Calculations on Zr$_\text{Sr}$ in GaNiMgSr [R3m] (substitution level 1/8) with GAM yield a density of states within about 0.4 eV of the Fermi energy of 0.698 states/eV per atom.

Calculations on Au3Cu3Ga [P63/m] with DFT (PBEsol) yield a density of states within about 0.4 eV of the Fermi energy of 0.290 states/eV per atom.